| Compound | Symmetry | Case | Method | Remark | E_m in the (001) plane [eV] | Upper-bound activation energy for migration in three dimensions [eV] | Highest saddle-point energy for solute jumps, relative to the most stable solute–vacancy pair [eV] |
|---|---|---|---|---|---|---|---|
| TaN | P6̄2m | vacancy-assisted molybdenum migration, occupying the Ta lattice site, associated with a missing Ta atom | r2SCAN meta-GGA | not checked against measurements; activation energies built on it missed their lab check | 4.36 | 5.49 | 3.65 |